{"formula": "Nb3Al5", "sg": "P4/mmm, No. 123", "case": "Ge(Al) defect (next to 6 Al and 6 Nb), 1 in every 20 substituted", "xc": "PBEsol", "near-Fermi-level density of states (DOS, window half-width ≈ 0.4 eV) [states/eV per atom]": 0.466}
{"formula": "Na3BrI2", "sg": "Immm, No. 71", "case": "V(Na)[0] defect (site 2 of 2), 30-atom host supercell, chemical potentials taken from the elemental phases", "xc": "HSE06", "remark": "doubtful: it includes the strain energy of another functional's geometry", "energy of formation [eV]": 4.31}
{"formula": "ordered Ga0.8Al0.2As0.2Sb0.8", "sg": "R3m, No. 160", "case": "Pb(Al) defect, 1 in every 4 substituted", "xc": "PBEsol", "near-Fermi-level density of states (DOS, window half-width ≈ 0.4 eV) [states/eV per atom]": 0.112}
{"formula": "SrAu2Cu(10-10) slab", "sg": "R-3m, No. 166", "case": "thickness t = 10.2 Å", "xc": "r2SCAN+SOC", "remark": "doubtful: it includes the strain energy of another functional's geometry", "surface energy [J m-2]": 1.01}
{"formula": "PbCd2Te3", "sg": "Pmn21", "xc": "rev-vdW-DF2", "theoretical largest spacing between adjacent energy levels near the Fermi level [eV]": 1.183, "theoretical ε(lowest unoccupied) − ε(highest occupied) [eV]": 1.183}
{"formula": "Pt2CuZn(100) slab", "sg": "I4/mmm, No. 139", "case": "thickness t = 5.9 Å", "xc": "PBEsol", "near-Fermi-level density of states (DOS, window half-width ≈ 0.2 eV) [states/eV per atom]": 0.516}
{"formula": "LaNiGe(11-20) slab", "sg": "P63/mmc, No. 194", "case": "thickness t = 8.2 Å", "xc": "PBEsol", "surface energy [J m-2]": 1.41}
{"formula": "LaVO4 (lanthanum vanadate)", "sg": "I41/a, No. 88", "xc": "WC", "theoretical minimum direct energy gap [eV]": 3.316}